Compound  Space group  Case  Theory  Cleaving energy [J/m^2]
2H-tungsten ditelluride  P63/mmc  sheet, 3L  rev-vdW-DF2  0.35